- C11H13BrN2O (P21): r2SCAN+rVV10 ΔE(VB1–VB2) 0.00 eV
- UMgSr2O6 (P21/c): r2SCAN ΔE(VB1–VB2) 0.00 eV
- cristobalite-like GeSe2 (I-42d): r2SCAN+rVV10 ΔE(VB1–VB2) 0.27 eV
- C6H24Br2N4O2 (P21/c): r2SCAN+rVV10 ΔE(VB1–VB2) 0.00 eV
- Ag2NaBr2Cl (Cmc21): r2SCAN+rVV10 ΔE(VB1–VB2) 0.00 eV
- C12H11FeNO5S (P-1): r2SCAN+rVV10 ΔE(VB1–VB2) 0.11 eV
- Er2SiO5 (P21/c): r2SCAN ΔE(VB1–VB2) 0.00 eV
- K2CdSeS (P21/m): r2SCAN+rVV10 ΔE(VB1–VB2) 0.00 eV
- CdCaO2 (P4/mmm): r2SCAN ΔE(VB1–VB2) 0.15 eV
- PbPdSiP4O14 (P21/m): r2SCAN ΔE(VB1–VB2) 0.00 eV
- Pb3SnTe4 (Pmn21): r2SCAN+rVV10 ΔE(VB1–VB2) 0.00 eV
- HgCl2·H2O (Cmc21): r2SCAN+rVV10 ΔE(VB1–VB2) 0.18 eV